formula & case & method & remark & result \\
\hline
zinc blende GaN co-doped with 16.7% Be and 16.7% Ti on the cation sites & stress-free, one quasi-random Ga32Be8Ti8N48 cell & DFT (PBEsol) & not checked against measurements & lattice constant a 4.428 angstrom \\
zinc blende AlN co-doped with 16.7% In and 16.7% Y on the cation sites & stress-free, one quasi-random Al32In8Y8N48 cell & DFT-LDA & not checked against measurements & lattice constant a 4.574 angstrom \\
rocksalt-structured GaN with substitutional Cr at a cation fraction of 16.7% & stress-free, one quasi-random Ga40Cr8N48 cell & DFT (r2SCAN) & not checked against measurements; an electronic state is unsure & lattice constant a 4.213 angstrom \\
layered hexagonal (held flat) GaN with Mg on 8.33% of the cation sites and Zr on 8.33% of the cation sites & clamped to the wurtzite phase's (0001) plane at -2% biaxial strain, one quasi-random Ga40Mg4Zr4N48 cell & DFT (r2SCAN) & not checked against measurements & lattice constant a 3.174 angstrom; cell length c 5.289 angstrom \\
layered hexagonal AlN co-doped with 25 cat% Ca and 25 cat% Sn, held flat & stress-free, one quasi-random Al24Ca12Sn12N48 cell & DFT (PBEsol) & not checked against measurements & lattice constant a 3.574 angstrom; cell length c 4.516 angstrom \\
layered hexagonal ZnO co-doped with 8.33 cat% Na and 8.33 cat% Y, held flat & stress-free, one quasi-random Zn40Na4Y4O48 cell & DFT-LDA & not checked against measurements & lattice constant a 3.439 angstrom; cell length c 4.477 angstrom \\
layered hexagonal AlN co-doped with 12.5 cat% Be and 12.5 cat% Sn, held flat & stress-free, one quasi-random Al36Be6Sn6N48 cell & DFT (r2SCAN) & not checked against measurements & lattice constant a 3.284 angstrom; cell length c 4.360 angstrom \\
rock-salt AlN co-doped with 8.33 at.% Be and 8.33 at.% Hf (cation basis) & stress-free, one quasi-random Al40Be4Hf4N48 cell & DFT (PBEsol) & not checked against measurements & lattice constant a 4.096 angstrom \\
rock-salt AlN co-doped with 6.25 at.% Mg and 2.08 at.% W (cation basis) & stress-free, one quasi-random Al44Mg3WN48 cell & r2SCAN+rVV10 & not checked against measurements & lattice constant a 4.060 angstrom \\
anatase-type TiO2 with Ti-site co-doping by 1 B and 1 Ta per 16 formula units & lowest arrangement found, stress-free, space group P1, the ideal anatase cell's axes a ≤ b & r2SCAN+rVV10 & not checked against measurements & a 3.786 angstrom; unit-cell edge length b 3.787 angstrom; unit-cell dimension c 9.491 angstrom; volume per f.u. 34.02 Å3; largest deviation of α, β or γ from 90° 0.8 deg \\
anatase-type TiO2 with Ti-site co-doping by 1 La and 1 P per 16 formula units & lowest arrangement found, stress-free, space group P1, the ideal anatase cell's axes a ≤ b & r2SCAN+rVV10 & not checked against measurements & a 3.738 angstrom; unit-cell edge length b 3.868 angstrom; unit-cell dimension c 9.800 angstrom; volume per f.u. 35.43 Å3; largest deviation of α, β or γ from 90° 0.3 deg \\
polar orthorhombic (Pca21) ZrO2 with La on 12.5% of the cation sites and W on 6.25% of the cation sites & stress-free, one quasi-random Zr26La4W2O64 cell & DFT-LDA & not checked against measurements & lattice constant a 5.277 angstrom; cell parameter b 5.090 angstrom; cell length c 5.107 angstrom \\
ZnO with 4.17% cation-site Hf doping compensated by 4.17% cation-site vacancies in the layered-hexagonal (h-BN-type) phase, layers held planar & stress-free, one quasi-random Zn44Hf2O48 cell & DFT-LDA & not checked against measurements & lattice constant a 3.383 angstrom; cell length c 4.425 angstrom \\
zinc blende AlN co-doped with 16.7% Ga and 16.7% Gd on the cation sites & stress-free, one quasi-random Al32Ga8Gd8N48 cell & r2SCAN+rVV10 & not checked against measurements & lattice constant a 4.537 angstrom \\
periodic (101) heterostructure of rutile-structured TiO2 and ZrO2 & 2 and 2 cation planes in turn, stress-free, space group P21/c, the ideal rutile cell's axes & DFT-LDA & not checked against measurements & a 4.666 angstrom; unit-cell edge length b 4.692 angstrom; unit-cell dimension c 3.079 angstrom; volume per f.u. 33.70 Å3; largest deviation of α, β or γ from 90° 0.2 deg \\
Ca-doped layered hexagonal Zn0.67Mg0.33O (4.17% of cation sites, layers held flat) & stress-free, one quasi-random Zn30Mg16Ca2O48 cell & r2SCAN+rVV10 & not checked against measurements & lattice constant a 3.462 angstrom; cell length c 4.351 angstrom \\
zinc blende AlN co-doped with 4.17% Li and 4.17% P on the cation sites & stress-free, one quasi-random Al44Li2P2N48 cell & DFT (r2SCAN) & not checked against measurements & lattice constant a 4.364 angstrom \\
layered hexagonal AlN co-doped with 16.7 cat% Mg and 16.7 cat% Hf, held flat & clamped to the wurtzite phase's (0001) plane at +3% biaxial strain, one quasi-random Al32Mg8Hf8N48 cell & r2SCAN+rVV10 & not checked against measurements & lattice constant a 3.333 angstrom; cell length c 4.372 angstrom \\
perovskite BaZrO3 with 2 Sc substituting for Zr and 1 O vacancy per 8 formula units & lowest arrangement found, stress-free, space group Amm2, pseudocubic axes a ≤ b ≤ c & DFT (PBEsol) & not checked against measurements; its symmetry isn't settled & a 4.162 angstrom; unit-cell edge length b 4.162 angstrom; unit-cell dimension c 4.173 angstrom; volume per f.u. 72.29 Å3; mean bridging-anion bond angle between neighbouring octahedra 170.4 deg; largest deviation of α, β or γ from 90° 0.1 deg \\
Gd-doped rutile TiO2 with 1 Gd replacing Ti and 1 interstitial H per 16 formula units & lowest arrangement found, stress-free, space group P1, the ideal rutile cell's axes a ≤ b & DFT (PBEsol) & not checked against measurements; the rutile cell can't hold a distortion that may lower it & a 4.589 angstrom; unit-cell edge length b 4.668 angstrom; unit-cell dimension c 2.988 angstrom; volume per f.u. 32.00 Å3; largest deviation of α, β or γ from 90° 1.0 deg \\
Ruddlesden-Popper Sr4Ti3O10 with 2 Zr for Ti in 2 formula units & lowest arrangement found, stress-free, space group P21/c, the ideal Ruddlesden-Popper cell's axes a ≤ b & DFT-LDA & not checked against measurements; the Ruddlesden-Popper cell can't hold tilts that may lower it & a 3.903 angstrom; unit-cell edge length b 3.903 angstrom; unit-cell dimension c 28.242 angstrom; volume per f.u. 215.15 Å3; mean bridging-anion bond angle between neighbouring octahedra 167.9 deg; largest deviation of α, β or γ from 90° 0.1 deg \\
Cd-doped zinc-blende ZnS (25% of cations replaced) & stress-free, one quasi-random Zn36Cd12S48 cell & DFT (r2SCAN) & not checked against measurements & lattice constant a 5.509 angstrom \\
polar orthorhombic (Pca21) Hf0.25Zr0.75O2 with Al on 6.25% of the cation sites and compensating vacancies on 1.56% of the O sites & stress-free, one quasi-random Zr23Hf7Al2O63 cell & hybrid DFT (HSE06) & not checked against measurements & lattice constant a 5.257 angstrom; cell parameter b 5.032 angstrom; cell length c 5.063 angstrom \\
zinc blende GaN co-doped with 8.33% Mg and 8.33% Sn on the cation sites & stress-free, one quasi-random Ga40Mg4Sn4N48 cell & r2SCAN+rVV10 & not checked against measurements & lattice constant a 4.542 angstrom \\